Computed values

an O vacancy near the interface of HfO2/SiO2 on Si0.5Ge0.5(001) strained to Si, 1.1 Å into the amorphous SiO2 from interface 1, the upper (001) face of Si0.5Ge0.5 against SiO2, total charge 0, reaction: Si-Si + H2O → Si-OH + H-Si; r2SCAN + transition-state theory with a kT/h prefactor (remark: one path at one site in one model; may include a change elsewhere in the stack; not checked against measurements); log10 of the zero-point-corrected forward rate per second (at 125 °C): 7.0; log10 of the zero-point-corrected forward rate per second (at 400 °C): 9.6; log10 of the zero-point-corrected reverse rate per second (at 125 °C): -22.1; log10 of the zero-point-corrected reverse rate per second (at 400 °C): -7.5
a regular O atom near the interface of GeO2 on Ge(001), 0.8 Å into the Ge from interface 2, total charge +1, reaction: H in a bond of the channel → H on the interface's O; HSE06 + transition-state theory with a kT/h prefactor (remark: one path at one site in one model; the bonds that change differ from those named; not checked against measurements); log10 of the zero-point-corrected forward rate per second (at 125 °C): -1.9; log10 of the zero-point-corrected forward rate per second (at 400 °C): 4.4; log10 of the zero-point-corrected reverse rate per second (at 125 °C): -13.3; log10 of the zero-point-corrected reverse rate per second (at 400 °C): -2.4